DFT results

cubic PdGaAl intermetallic (space group F4̄3m) by HSE06 hybrid DFT => lowest zone-centre optic mode frequency (negative when imaginary) 176.5 cm⁻¹